Computed values

compound; space group; system; method; remark; surface energy [J/m2]
In₁₈O₁₉ (100); Imm2; -; r²SCAN; -; 0.73
Hg2PoSe; I-42d; (110) surface; r2SCAN+rVV10; -; 0.26
LiMg₄HgSi (101); P4/mmm; -; r²SCAN; -; 0.71
KBa₆Ag₃Te₁₄ (10-11); P6₃/mcm; -; r2SCAN+rVV10; may be polar; 0.55
MgAgGa (112); Pnma; -; r²SCAN; perhaps lowered by a distortion; 0.91
Ta₃O₆N (110); Cm; -; r²SCAN; -; 1.08
Mg₂Cd₈Sb₃As₁₇ (11-2); C2; -; r2SCAN+rVV10; may be polar; 0.68
MgHfZrN3; C2/m; (10-1) surface; r²SCAN; -; 1.44